DFT results

With r²SCAN+rVV10, we obtain for C40H24N2Ni2O10 (space group No. 2) a ⟨q_Bader⟩(N) of -1.31 e, a ⟨q_Bader⟩(H) of 0.09 e, a ⟨q_Bader⟩(Ni) of 1.27 e, a ⟨q_Bader⟩(C) of 0.25 e and a ⟨q_Bader⟩(O) of -1.22 e.

Calculations on AlGaAu3Cu (space group No. 11) with r²SCAN yield a Drude plasma frequency of 5.90 eV, a root-mean-square Fermi velocity of 9.60 ×10⁵ m/s, a product of electrical resistivity ρ and carrier mean free path λ of 14.3 ×10⁻¹⁶ Ω m², a ħω_p,min of 5.38 eV, a maximum plasma frequency of 6.24 eV and a product of bulk resistivity and mean free path (ρ_0λ) along the optimal axis of 12.6 ×10⁻¹⁶ Ω m².

Calculations on YSc3O (space group P21/c) with r²SCAN yield an incompressibility of 68 GPa.

With r²SCAN, we obtain for Na3Cu(NO3)(P2O7)·3H2O (space group No. 11) an elastic constant C11 of 62.1 GPa, an elastic constant C12 of 15.3 GPa, an elastic constant C13 of 18.0 GPa, an elastic constant C22 of 56.0 GPa, an elastic constant C23 of 23.3 GPa and an elastic constant C33 of 66.0 GPa.

With r²SCAN, we obtain for Cu2Ca (space group No. 191) an imaginary part of the dielectric constant due to interband transitions at 3 eV of 8.5 and an imaginary part of the dielectric constant due to interband transitions at 5 eV of 3.5.

With r²SCAN, we obtain for IrRh3V12 (space group No. 47) a Bader volume averaged over V sites of 10.8 Å3, a Bader volume averaged over Rh sites of 20.5 Å3 and a Bader volume averaged over Ir sites of 22.6 Å3.

With r²SCAN, we obtain for Sr4Mg3Ga2 (space group C2/m) an electric field gradient V_zz at Ga of 4.55 ×10²¹ V/m², an EFG asymmetry (Ga) of 0.27, a magnitude of C_Q(Ga) of 18.8 MHz and a highest-frequency Ga NQR line of 9.52 MHz.

With r²SCAN, we obtain for Sn2MgScBa (space group No. 119) a reflectance (λ = 450 nm) of 45 %, a reflectance (λ = 550 nm) of 41 %, a reflectance (λ = 633 nm) of 45 % and a reflectance (λ = 650 nm) of 45 %.

Calculations on Ba2SrBiO6 (space group P21/c) with r²SCAN yield a Ba-5d N(E_F) per eV per Ba atom of 0.042, a Sr-4d N(E_F) per eV per Sr atom of 0.028, a Bi-6s N(E_F) per eV per Bi atom of 0.001, a Bi-6p N(E_F) per eV per Bi atom of 0.004 and an O-2p N(E_F) per eV per O atom of 0.68.

Calculations on Fe5V (space group No. 123) with r²SCAN yield a Bader volume averaged over V sites of 10.2 Å3 and a Bader volume averaged over Fe sites of 12.3 Å3.

With HSE06, we obtain for C14H38N4NiO10 (space group No. 2) a calculated band gap of 2.81 eV.

With r²SCAN+U, we obtain for CaFe2O10P2 (space group No. 70) a worst-axis resistivity scaling figure of merit ρ_0 × λ of 748 ×10⁻¹⁶ Ω m² and a charge-current spin polarization P_j of 100 %.

Calculations on BiAuS2 (space group P1) with r²SCAN+rVV10 yield a bismuth 6s occupation number per atom of 2.0, an occupied Bi 6s band center relative to the valence band maximum of -10.53 eV, a bismuth 6p occupation number per atom of 2.3, a gold 5d occupation number per atom of 9.5, an occupied Au 5d band center relative to the valence band maximum of -3.75 eV and a sulfur 3p occupation number per atom of 4.6.

Calculations on ZrInCuTe3 (space group No. 11) with r²SCAN+rVV10 yield an electric field gradient V_zz at Cu of 1.81 ×10²¹ V/m², an EFG asymmetry (Cu) of 0.01, a magnitude of C_Q(Cu) of 9.61 MHz, a highest-frequency Cu NQR line of 4.80 MHz, an electric field gradient V_zz at In of 4.60 ×10²¹ V/m² and an EFG asymmetry (In) of 0.16.

Calculations on Mn3YCs2Cl12 (space group No. 166) with r²SCAN+U+rVV10 yield a manganese site moment of 4.26 Bohr magnetons.

With r²SCAN+rVV10, we obtain for La2Sn3Bi3 (space group Pmmm) a formation energy from the elements of -0.60 eV/atom.